First-principles data

With rMS-RPBEl, we obtain for the (11-20) surface of GaAl2B2As5 in R3m (5.6 Å film) a work function of 5.0 eV. Calculations on the (100) surface of Ta8Sn in I4/mmm (19.6 Å film) with PBEsol yield a work function of 4.2 eV. With HSEsol, we obtain for a (100) film of CaPdAuGa2 (about 8 Å thick (on the ordered crystal's own axes), with Cd for the outermost Au) a work function of 4.0 eV. With r²SCAN+rVV10, we obtain for a (11-20) slab of Co2Ge2Ni in P-6m2, hexagonal (film thickness 3.9 Å) (remark: not the ground state) a work function of 4.8 eV.